Calculated properties

DFT-HSE06 predicts that a C DB (three Si back bonds) with the DB atom replaced by P near the interface of SiO<sub>2</sub> on the (0001) and (000-1) faces of 4H-SiC (C-face (000-1) 4H-SiC under study at interface 2 with SiO<sub>2</sub>, defect depth 1.0 Å in the 4H-SiC) (remark: one site in one model; shallow levels aren't counted) has a charge state stable throughout the bandgap of 4H-SiC of 0.00 e.

DFT-r2SCAN gives an interface-adjacent O vacancy in the Al<sub>2</sub>O<sub>3</sub>/4H-SiC(0001) heterostructure (Si-face (0001) 4H-SiC/a-Al<sub>2</sub>O<sub>3</sub> interface 1, site 5.4 Å into the Al<sub>2</sub>O<sub>3</sub>, bonded to 3 Al) (remark: one site in one model; shallow levels aren't counted) a charge state stable throughout the bandgap of 4H-SiC of 0.00 e.